cubic SrTiO3 (Pm-3m) doped with Ta on 12.5% of the Ti sites (2.1×10²¹ cm⁻³), periodic array of neutral dopants, at the undoped r2SCAN lattice, no spin-orbit coupling
functional: TASK on r2SCAN geometries
remark: not checked against measurements; forms that distort the whole host were lower
majority-channel Ta d-level centroid in the conduction band, E − E_VBM: 5.88 eV
lower band edge of the majority-channel Ta d resonance in the conduction band with respect to the VBM: 5.55 eV
top of the tantalum d level, majority spin, in the conduction band, above the valence band edge: 6.28 eV
electron filling of the spin-majority Ta d-derived level in the conduction band: 0.0 %
localisation on the Ta atom of the majority-spin Ta d band in the conduction band: 59 %

monoclinic zirconium(IV) oxide (space group P2_1/c), chlorine substitutional on oxygen neighboring an interstitial fluorine atom, in its lowest form at each charge
functional: HSE06
remark: not checked against measurements
defect relaxation volume in charge state -1 at EF = E_VBM: 9.4 Å^3
relaxation volume for q = -1, EF at the CBM: 10.0 Å^3